Computed values

| Crystal | Symmetry | System | Theory | (0001) out-of-plane strain [%] |
|---|---|---|---|---|
| Cu₂NiTi₃S₈ | R3̄m, rhombohedral | -1.6% (0001) biaxial strain | PBE | 1.342 |
| GaAlNAs | P3m1, trigonal | +1% (0001) biaxial strain | PBE | -0.541 |
| CSi₃ | R3m, rhombohedral | +2.4% (0001) biaxial strain | PBE | -1.177 |
| LaY₃O₆ | R3, rhombohedral | -1.2% (0001) biaxial strain | PBEsol | 1.399 |
| MgZn7S8 | P3m1 | +3% biaxial strain in the (0001) plane | PBE | -1.827 |
| Zr4VC5 | R-3m | -0.75% biaxial strain in the (0001) plane | PBEsol | 0.460 |
| Mo2SSe3 | P3m1 | +1% biaxial strain in the (0001) plane | r2SCAN+D3(BJ) | -0.398 |
| TaW₄CN₄ | P6̄m2, hexagonal | +2% (0001) biaxial strain | PBE | -1.228 |
| Al₂CS | R3m, rhombohedral | -1% (0001) biaxial strain | PBE | 0.425 |
| AlCu | R-3m | -2% biaxial strain in the (0001) plane | PBEsol | 0.941 |
| Cd₂SSe | R3m, rhombohedral | +0.5% (0001) biaxial strain | PBE | -0.415 |
| CdTiN2 | R-3m | +1.6% biaxial strain in the (0001) plane | PBEsol | -1.179 |
| Hf2NbTi2C5 | R3m | -1.5% biaxial strain in the (0001) plane | PBE | 0.833 |
| In₃Ga₂Al₂As₇ | R3m, rhombohedral | -0.5% (0001) biaxial strain | PBEsol | 0.279 |
| Hf₃TiN₄ | R3̄m, rhombohedral | +2% (0001) biaxial strain | PBEsol | -1.674 |
| AlBN2 | P3m1 | -4.5% biaxial strain in the (0001) plane | PBE | 1.266 |
| Ge₇Si | P3m1, trigonal | +3% (0001) biaxial strain | PBEsol | -1.119 |
| InGaS2 | P-3m1 | +0.75% biaxial strain in the (0001) plane | PBE+D3(BJ) | -0.437 |
| InGaSeTe | R3m, rhombohedral | -3% (0001) biaxial strain | PBE+D3(BJ) | 2.032 |
| MgZnTe2 | P3m1 | -1.2% biaxial strain in the (0001) plane | PBEsol | 0.815 |
| Sn₂CSi | R3m, rhombohedral | -0.5% (0001) biaxial strain | PBE | 0.215 |
| InGaSb₂ | P3m1, trigonal | -2% (0001) biaxial strain | PBEsol | 1.014 |
| SnSi₁₁ | P3m1, trigonal | -2.25% (0001) biaxial strain | r²SCAN | 0.786 |
| Sn4S5Se3 | P3m1 | -1% biaxial strain in the (0001) plane | PBE+D3(BJ) | 0.805 |